Calculated properties

Compound; Symmetry; System; Method; Remark; Result
wurtzite aluminium nitride; P63mc; yttrium on the aluminum site next to interstitial hydrogen, q = -1; r²SCAN; -; "Bader charge of one N atom 3.4 Å from the defect center -2.40 e; Bader charge of one Al atom 3.5 Å from the defect center 2.40 e; Bader charge of one N atom 4.1 Å from the defect center -2.39 e"
β-Si3N4(0001) surface with 6.0 NH2 and 6.0 NH groups per nm²; -; "surface N atom (bonded to H and Si, and to Sb of the adsorbate; accepting an H bond from N, donating an H bond to N; level with the adsorbate-free surface's top heavy atom) beside the adsorbed product of the step N-H* + Sb(NMe2)3 → N-Sb(NMe2)2* + HNMe2, adsorption density 0.67 nm⁻²"; r2SCAN on r2SCAN+rVV10 geometries; "the product may have lower forms; less sure, as electrons probably drifted into a level that the hole pulls down"; q_Bader(N) with the core hole (hole charge included) -1.46 e
cobalt monosilicide (CoSi); P213; interstitial nitrogen, most favorable position, N surrounded by 2 Si and 3 Co atoms; r²SCAN; -; "Bader charge on N -1.92 e; N Bader volume 9.3 Å^3"
bare TiN (100) substrate; -; "surface N atom (bonded to 5 Ti, and to Ga of the adsorbate; level with the adsorbate-free surface's top heavy atom) beside the adsorbed product of the step GaEt3 → GaEt2* + Et*, adsorption density 0.86 nm⁻²"; r2SCAN on r2SCAN+rVV10 geometries; the product may have lower forms; "ground-state partial charge on N from Bader analysis -1.76 e; q_Bader(N) with the core hole (hole charge included) -1.48 e"
hydroxylated monoclinic ZrO2(-111), with 4.5 bridging OH per nm²; -; "N atom (in C16H41HfN4; bonded to 2 C and Hf; N-C 1.45 to 1.46 Å, N-Hf 2.06 Å; one of 2 alike) of reacted Hf(NEt2)4 (turned into C16H41HfN4 (with H from the slab, on O)), coverage 0.56 per nm²"; r2SCAN on r2SCAN+rVV10 geometries; other products may be lower; "ground-state partial charge on N from Bader analysis -1.29 e; q_Bader(N) with the core hole (hole charge included) -1.20 e; Bader electrons gained by the adsorbate upon core-hole creation (overestimates the charge transfer) 0.09"
bare Al(111) surface; -; "N atom (bonded to 2 C and Sn; one of 2 alike) of intact adsorbed Sn(NMe2)4, adsorption density 0.91 nm⁻²"; r2SCAN on r2SCAN+rVV10 geometries; "partly dissociated, with a bond stretched by over 18%; at best metastable, as a reacted form is lower; a charge-transfer final state, so the main line may lie higher"; "q_Bader(N) with the core hole (hole charge included) -1.19 e; Bader electrons gained by the adsorbate upon core-hole creation (overestimates the charge transfer) 0.62"
hexagonal gallium mononitride; -; calcium on the gallium site next to tin on the gallium site, q = 0; r²SCAN; -; "Bader charge of one N atom 1.3 Å from the defect center -1.64 e; Bader charge of one N atom 2.3 Å from the defect center -1.68 e; avg. Bader charge (2 N sites, 2.6 Å from defect center) -1.60 e; Bader charge of one N atom 3.3 Å from the defect center -1.67 e; Bader charge of one N atom 3.4 Å from the defect center -1.67 e; Bader charge of one N atom 3.6 Å from the defect center -1.61 e"
h-boron nitride; -; aluminum on the boron site next to carbon on the boron site, at the measured lattice, charge +1, atom: N with 1 C at 1.33 Å, 1 B at 1.46 Å and 1 Al at 1.80 Å, 1.3 Å from the defect; r²SCAN; -; "ground-state q_Bader(N) -1.85 e; shift in the QTAIM atomic charge of N from its value in the defect-free crystal 0.37 e"
hydroxylated monoclinic HfO2(-111) surface (2.3 terminal OH/nm², 2.3 bridging OH/nm²); -; N atom (bonded to 2 C and Si, and to Hf of the surface) of intact adsorbed SiH3(NMe2), adsorption density 0.76 nm⁻²; r2SCAN on r2SCAN+rVV10 geometries; -; "ground-state partial charge on N from Bader analysis -1.45 e; q_Bader(N) with the core hole (hole charge included) -1.30 e; Bader electrons gained by the adsorbate upon core-hole creation (overestimates the charge transfer) 0.23"
zinc-blende GaAs; F-43m; N on As's site next to Sn on Ga's site, charge -1, atom: N with 3 Ga at 1.93 to 1.94 Å, part of the defect; r²SCAN; -; ground-state q_Bader(N) -1.37 e